Simulation summary

crystal & symmetry & method & result \\
\hline
In$_{2}$MnSnS$_{4}$ & I$\bar{4}$2m, tetragonal & DFT (PBEsol) & energy of formation -0.34 eV per atom \\
As$_{3}$AlN$_{4}$ & R3m, rhombohedral & MACE-MPA-0 (machine-learned potential) & volume 17.2 Å³ per atom \\